r²SCAN run on InGaAlSb3 [P3m1], neutral vacancy on the indium sublattice (VIn), relative to the pure elements, supercell of 24 atoms (remark: doubtful) finished: formation energy = 2.24 eV
GGA-PBE run on LaYO3 (lanthanum yttrium oxide) [P3m1], neutral vacancy on the oxygen sublattice (VO) (4-fold site), relative to the pure elements, supercell of 30 atoms finished: formation energy = 6.53 eV
PET-OMAD-S (machine-learned potential) run on AgAlTe2 (silver aluminum telluride) [R-3m], neutral vacancy on the tellurium sublattice (VTe), relative to the pure elements, supercell of 52 atoms finished: formation energy = 1.53 eV
AM05 run on Hf4CN3 [Pm-3m], neutral vacancy on the hafnium sublattice (VHf) (next to 6 N), relative to the pure elements, supercell of 32 atoms (remark: doubtful: it includes the strain energy of another functional's geometry) finished: formation energy = 3.22 eV
r²SCAN run on NiWO4 (nickel tungstate) [P2/c], neutral vacancy on the nickel sublattice (VNi), relative to the pure elements, supercell of 24 atoms (remark: not the ground state) finished: formation energy = 4.82 eV
r²SCAN run on TiPt3Si4 [Pm], neutral vacancy on the platinum sublattice (VPt) (site 1 of 3), relative to the pure elements, supercell of 32 atoms finished: formation energy = 2.02 eV
DFT-LDA run on S-phase MgCuAl2, neutral vacancy on the copper sublattice (VCu), relative to the pure elements, supercell of 32 atoms (remark: doubtful: it includes the strain energy of another functional's geometry) finished: formation energy = 1.30 eV
r²SCAN run on Ti3IrSi4 [Pm], neutral vacancy on the silicon sublattice (VSi) (site 4 of 4), relative to the pure elements, supercell of 32 atoms finished: formation energy = 1.55 eV
PET-OMat-S (machine-learned potential) run on Zr4WC5 [R-3m], neutral interstitial hydrogen atom (H_i), relative to the pure elements, supercell of 30 atoms finished: formation energy = 0.70 eV
PET-OMAD-S (machine-learned potential) run on Pb3ZrTi2O9 [Pm], neutral vacancy on the lead sublattice (VPb) (6-fold site), relative to the pure elements, supercell of 30 atoms finished: formation energy = 3.87 eV
vdW-DF run on BiSb3Se2Te4 [Cm], neutral interstitial tellurium (Te_i), relative to the pure elements, supercell of 30 atoms (remark: doubtful: it includes the strain energy of another functional's geometry) finished: formation energy = 3.89 eV
MACE-MPA-0 (machine-learned potential) run on NaPSe2 [C2/m], neutral P-on-Se antisite (4-fold site), 32-atom cell, from the pure elements finished: formation energy = 0.67 eV
GGA-PBEsol run on HfZr2TiO8 [Cmm2], neutral vacancy on the oxygen sublattice (VO) (site 2 of 4), relative to the pure elements, supercell of 24 atoms finished: formation energy = 6.48 eV
PET-MAD-S 1.6 (machine-learned potential) run on FeB-type titanium monosilicide [Pnma], neutral vacancy on the titanium sublattice (VTi), 32-atom supercell, Si-rich conditions finished: formation energy = 1.54 eV
SevenNet-l3i5 (machine-learned potential) run on ordered Sn0.5Ge0.5 [P63mc], neutral antisite germanium on the tin sublattice (GeSn), 36-atom supercell, Ge-rich conditions finished: formation energy = 0.14 eV
PET-MAD-S 1.6 (machine-learned potential) run on MgLuIn3Ga3 [P-4m2], neutral antisite magnesium on the lutetium sublattice (MgLu), relative to the pure elements, supercell of 32 atoms finished: formation energy = 1.52 eV
GGA-PBE run on ScPb2TaO6 [Amm2], neutral interstitial oxygen (O_i), relative to the pure elements, supercell of 30 atoms (remark: doubtful: it includes the strain energy of another functional's geometry) finished: formation energy = 0.98 eV
GGA-PBE run on PtZn2 [Fm-3m], neutral N interstitial, 24-atom cell, from the pure elements finished: formation energy = 2.35 eV
GFN1-xTB (tight binding) run on Cu [Fm-3m], neutral Cu vacancy, 27-atom cell, from the pure elements finished: formation energy = 0.17 eV; vs measured: Cu (Fm-3m): vacancy formation energy 1.15 eV
r²SCAN+D3(BJ)-ATM run on ScAl3O6 [R3], neutral vacancy on the aluminum sublattice (VAl) (site 2 of 3), relative to the pure elements, supercell of 40 atoms finished: formation energy = 12.78 eV
DFT-LDA run on InGaAl2N4 [Pm], neutral vacancy on the nitrogen sublattice (VN) (next to 3 Al and 1 Ga), relative to the pure elements, supercell of 32 atoms (remark: doubtful: it includes the strain energy of another functional's geometry) finished: formation energy = 5.69 eV
MACE-MPA-0+D3(BJ) (machine-learned potential) run on 1T-hafnium disulfide, neutral interstitial sulfur (S_i), 27-atom supercell, S-rich conditions finished: formation energy = 1.29 eV
PBE+D3(BJ) run on TiMo3S8 [P-6m2], neutral interstitial sulfur (S_i), relative to the pure elements, supercell of 36 atoms finished: formation energy = 1.73 eV
GGA-PBE run on BaAg2Se2 [I4/mmm], neutral vacancy on the silver sublattice (VAg), relative to the pure elements, supercell of 25 atoms finished: formation energy = 0.56 eV
PET-OMAD-S (machine-learned potential) run on ZrTi2N3 [P-3m1], neutral vacancy on the nitrogen sublattice (VN) (next to 6 Ti), relative to the pure elements, supercell of 24 atoms finished: formation energy = 2.82 eV
GGA-PBE run on SrHfRu2Si2 [P4mm], neutral vacancy on the hafnium sublattice (VHf), relative to the pure elements, supercell of 24 atoms finished: formation energy = 1.40 eV
PET-OMat-S (machine-learned potential) run on ordered InSb0.75As0.25 [P-43m], neutral vacancy on the antimony sublattice (VSb), relative to the pure elements, supercell of 32 atoms finished: formation energy = 1.99 eV
PET-MAD-S 1.6 (machine-learned potential) run on InGa2As3 [Cm], neutral vacancy on the arsenic sublattice (VAs) (next to 2 Ga and 2 In), relative to the pure elements, supercell of 30 atoms finished: formation energy = 2.44 eV
r²SCAN run on B2 nickel monoaluminide [Pm-3m], neutral vacancy on the nickel sublattice (VNi), 32-atom supercell, Al-rich conditions finished: formation energy = -0.19 eV
GGA-PBE run on CuAu-I ordered In0.5Ga0.5As, neutral antisite indium on the gallium sublattice (InGa), relative to the pure elements, supercell of 32 atoms (remark: doubtful: it includes the strain energy of another functional's geometry) finished: formation energy = 0.50 eV
SevenNet-l3i5 (machine-learned potential) run on InGaAlAs3 [P3m1], neutral vacancy on the arsenic sublattice (VAs) (next to 1 Al and 3 Ga), relative to the pure elements, supercell of 24 atoms finished: formation energy = 2.95 eV
AM05 run on wurtzite magnesium telluride, neutral vacancy on the magnesium sublattice (VMg), 36-atom supercell, Te-rich conditions (remark: doubtful: it includes the strain energy of another functional's geometry) finished: formation energy = 2.31 eV